Simulation summary

formula, case, functional, remark, +2/+1 CTL relative to the In₀.₅Ga₀.₅As VBM [eV], +1/0 CTL relative to the In₀.₅Ga₀.₅As VBM [eV]
As on Ga's site near the interface of Al2O3 on As-terminated In0.5Ga0.5As(001), "8.3 Å beneath the top (001) surface of In₀.₅Ga₀.₅As, As-terminated, in contact with Al₂O₃, interface 1", TASK, one site in one model; the same calculation in HSE06 missed its lab check, 0.18, 0.45